Simulation summary

When NiGeO3 in C2/m is calculated with r²SCAN+U, the magnetic moment per atom is 0.00 μB per atom.
When LiAgInAlSe4 in No. 82 is calculated with HSE06+D3, the magnetic moment per atom is 0.00 μB per atom.
We ran r²SCAN+rVV10 on Sn$_{2}$SbSe in R$\bar{3}$m, No. 166 and found that its magnetic moment per atom is 0.00 μB per atom.
We ran r2SCAN meta-GGA on 211 MAX phase Hf$_{2}$AlC and found that its magnetic moment per atom is 0.00 μB per atom.
When BaLa2Th(BO3)4 in P-1 is calculated with r2SCAN meta-GGA, the magnetic moment per atom is 0.00 μB per atom.
When Ga$_{2}$Si$_{2}$O$_{7}$ in C2/c, No. 15 is calculated with HSE06 hybrid DFT, the magnetic moment per atom is 0.00 μB per atom.
When Zn$_{2}$BeTe$_{2}$Se in Cmc2$_{1}$, No. 36 is calculated with r²SCAN+rVV10, the magnetic moment per atom is 0.00 μB per atom.
When In3As2P in I-4m2 is calculated with r²SCAN+rVV10, the magnetic moment per atom is 0.00 μB per atom.
We ran r2SCAN meta-GGA on Be$_{4}$BN$_{2}$ in P$\bar{3}$m1, No. 164 and found that its magnetic moment per atom is 0.00 μB per atom.
When Ca6Pb2ON in Fm-3m is calculated with revTPSS, the magnetic moment per atom is 0.00 μB per atom.
When FeZn7 in Fm-3m is calculated with r2SCAN meta-GGA, the magnetic moment per atom is 0.31 μB per atom.
When Ni3CuSi4 in Pm is calculated with r2SCAN meta-GGA, the magnetic moment per atom is 0.00 μB per atom.
When NaV$_{4}$O$_{9}$ in Pc, No. 7 is calculated with r²SCAN+U (remark: the magnetic order is undecided), the magnetic moment per atom is 0.07 μB per atom.
We ran rev-vdW-DF2 on BaPt(CN)$_{4}$ in P4/mcc, No. 124 and found that its magnetic moment per atom is 0.00 μB per atom.
We ran r2SCAN meta-GGA on LiMnCuAl in F-43m and found that its magnetic moment per atom is 1.00 μB per atom.
We ran DFT (PBEsol) on zirconium mononitride in P6$_{3}$/mmc, No. 194 and found that its magnetic moment per atom is 0.00 μB per atom.
When K2ZnGeS4 in I-42m, no. 121 is calculated with HSE06 hybrid DFT, the magnetic moment per atom is 0.00 μB per atom.
We ran r2SCAN meta-GGA on Ti$_{3}$Ge in I$\bar{4}$, No. 82 (remark: the magnetic order is undecided) and found that its magnetic moment per atom is 0.00 μB per atom.
When ScNb2N2H in P-3m1 is calculated with r2SCAN meta-GGA, the magnetic moment per atom is 0.00 μB per atom.
When Rb$_{2}$LiSi$_{4}$As$_{5}$Te$_{2}$ in Cmc2$_{1}$, No. 36 is calculated with DFT-LDA, the magnetic moment per atom is 0.00 μB per atom.
We ran r²SCAN+rVV10 on Bi2CdTe4 in R-3m and found that its magnetic moment per atom is 0.00 μB per atom.
When BaCo(SO$_{4}$)$_{2}$ in P$\bar{3}$, No. 147 is calculated with r²SCAN+U, the magnetic moment per atom is 0.00 μB per atom.
When silver pertechnetate in I4$_{1}$/amd, No. 141 is calculated with r²SCAN+rVV10, the magnetic moment per atom is 0.00 μB per atom.
We ran r²SCAN+D4 on Bi$_{2}$CdSe$_{4}$ in R$\bar{3}$m, No. 166 and found that its magnetic moment per atom is 0.00 μB per atom.